Simulation summary

Within LAK on r2SCAN geometries, 4H-SiC (P63mc) with Te on 0.781% of the C sites (3.8×10²⁰ cm⁻³) (periodic array of neutral dopants, site beside 4 Si (hexagonal), at the undoped r2SCAN lattice, site symmetry m, no spin-orbit coupling) (remark: not checked against measurements; another form is close in energy, and other methods may prefer it) is found to have a shift on doping of the fourth-lowest level into which the conduction band edge splits of 0.158 eV and a spectral weight of the fourth-lowest level into which the conduction band edge splits of 8 %.